Calculated properties

## Ru(0001) surface with a 1/4 ML p(2×2) oxygen adlayer in hcp hollow sites, surface Ru atom (bonded to O and 9 Ru, and to In of the adsorbate; 1.2 Å below the adsorbate-free surface's top heavy atom; one of 3 alike) beside reacted InCl3 (split into In (on Ru) and 3 × Cl (on Ru)), coverage 0.99 per nm²
r2SCAN+rVV10 results
remark: other products may be lower
length of the Ru–O bond: 2.00 Å
min. Ru-Ru bond distance: 2.55 Å
largest bonded Ru–Ru distance: 2.86 Å
Ru(surface)-In(adsorbate) bond distance: 3.15 Å